Calculated properties

A C–H defect pair (C_N–H_i) in h-boron nitride (at the measured lattice, charge 0, C3v symmetry, local vibrational mode: the only one, mainly a stretch of C-H) was studied in DFT (PBEsol), where its mode frequency (harmonic) equals 2854 cm^-1.